{"compound": "Fr2PuCl6", "space_group": "P-3m1", "method": "r2SCAN+U", "site moments (Pu) [μB]": 3.87}
{"compound": "NaCoCrSe3", "space_group": "P21/m", "method": "r²SCAN", "site moments (Co) [μB]": -2.27, "site moments (Cr) [μB]": 2.87}
{"compound": "K11Mn4O16", "space_group": "I-42m", "method": "r2SCAN+U", "site moments (Mn) [μB]": 1.40}
{"compound": "GdTiSbO6", "space_group": "P312", "method": "r²SCAN", "site moments (Gd) [μB]": 6.88}
{"compound": "Y2ScMg6", "space_group": "P6/mmm", "method": "r²SCAN", "site moments (Sc) [μB]": 0.09}
{"compound": "SrEuZnTe3", "space_group": "Cmcm", "method": "r2SCAN+rVV10", "site moments (Eu) [μB]": 6.89}
{"compound": "EuHfF7", "space_group": "P21", "method": "r²SCAN", "site moments (Eu) [μB]": 5.86}
{"compound": "WFe5", "space_group": "P4/mmm", "method": "r²SCAN", "site moments (W) [μB]": -0.35}
{"compound": "LaCeCu2O2Se2", "space_group": "P4mm", "method": "r²SCAN", "site moments (Ce) [μB]": 0.92}
{"compound": "CuUBr6", "space_group": "C2", "method": "r2SCAN+rVV10", "site moments (Cu) [μB]": -0.07, "site moments (U) [μB]": 1.25}
{"compound": "CuNiGeS4", "space_group": "Imma", "method": "r²SCAN", "site moments (Cu) [μB]": -0.04, "site moments (Ni) [μB]": 0.90}
{"compound": "CaHf2Ni9", "space_group": "R-3m", "method": "r²SCAN", "site moments (Hf) [μB]": -0.06}
{"compound": "Ag3Fe(CN)6", "space_group": "P-31m", "method": "r²SCAN", "site moments (Fe) [μB]": 0.85}
{"compound": "Ce2EuSi2S8", "space_group": "Cc", "method": "r²SCAN", "site moments (Eu) [μB]": 6.81}
{"compound": "Na4FeRhO6", "space_group": "C2", "method": "r2SCAN+U", "site moments (Fe) [μB]": 3.94, "site moments (Rh) [μB]": -0.88}
{"compound": "Li4AgCu3F12", "space_group": "Im-3", "method": "r2SCAN+U", "site moments (Ag) [μB]": -0.28, "site moments (Cu) [μB]": 0.68}
{"compound": "CeFe2F8", "space_group": "Cm", "method": "r2SCAN+U", "site moments (Ce) [μB]": 0.88}
{"compound": "NaGd(SeO4)2", "space_group": "P-1", "method": "r²SCAN", "site moments (Gd) [μB]": 6.88}
{"compound": "Ag2BiF6", "space_group": "C2/m", "method": "r²SCAN", "site moments (Ag) [μB]": 0.32}
{"compound": "CsRbPuO3", "space_group": "C2/c", "method": "r²SCAN", "site moments (Pu) [μB]": 3.33}
{"compound": "Co4Ni4Rh", "space_group": "I4/mmm", "method": "r²SCAN", "site moments (Co) [μB]": 2.04, "site moments (Ni) [μB]": 0.78, "site moments (Rh) [μB]": 0.87}
{"compound": "EuMn4Al8", "space_group": "I4/mmm", "method": "r²SCAN", "site moments (Eu) [μB]": -6.73, "site moments (Mn) [μB]": 3.00}
{"compound": "Na2Cu(SO4)2·6H2O", "space_group": "P21/c", "method": "r²SCAN", "site moments (Cu) [μB]": 0.75}
{"compound": "BaAlF6", "space_group": "R-3m", "method": "r²SCAN", "site moments (F) [μB]": 0.16}